Computed values

Al2In2CaSrTeSe7 (space group P1)
functional: DFT (r2SCAN)
volume: 29.0 Å3/atom

Al4Mo3 (space group I4/mmm)
functional: DFT-PBEsol
volume: 15.1 Å3/atom

In2Ga2As3Sb (space group Cmm2)
functional: DFT-PBEsol
volume: 26.9 Å3/atom

CsRbSc2S4 (space group Pm)
functional: r²SCAN+rVV10
volume: 24.8 Å3/atom

Zn4Cu4Au (space group I4/mmm)
functional: DFT (r2SCAN)
volume: 13.1 Å3/atom

AuPd (space group Pmma)
functional: DFT-PBEsol
volume: 15.8 Å3/atom

LaAgGa2Al (space group I-4m2)
functional: SevenNet-0 (machine-learned potential)
volume: 21.0 Å3/atom

VTaCs2Cl12 (space group P2/m)
functional: DFT (r2SCAN)
volume: 32.1 Å3/atom

Sn2CaRb2Se4 (space group C2/m)
functional: DFT (r2SCAN)
volume: 32.2 Å3/atom

Ga2Ti2O7 (space group P21/c)
functional: DFT-PBEsol
volume: 12.5 Å3/atom

ZnNi4Sc5 (space group P4/mmm)
functional: DFT-PBEsol
volume: 15.8 Å3/atom

Cd8Sr4Ca3Ba (space group R3m)
functional: DFT (r2SCAN)
volume: 36.6 Å3/atom